We ran r2SCAN on interstitial O in zinc-blende GaAs (space group F-43m) (charge 0) (remark: such values missed their lab check; one k-point can split like atoms by about 0.3 eV) and found that its initial-state As 3d BE shift vs. pristine bulk (one atom, 4.3 Å from defect center) is 0.04 eV and its initial-state As 3d BE shift vs. pristine bulk (one atom, 5.0 Å from defect center) is -0.06 eV.

We ran r2SCAN on Si on the Ga site (Si_Ga) in CuAu-I ordered In0.5Ga0.5As (space group P-4m2) (ordered model with indium and gallium on alternate (001) planes (actual alloy mostly disordered), defect charge +1) (remark: such values missed their lab check; one k-point can split like atoms by about 0.3 eV) and found that its As 3d binding-energy shift from the defect-free crystal in the initial-state approximation (average of 4 atoms 2.4 Å from the defect center) is 0.52 eV.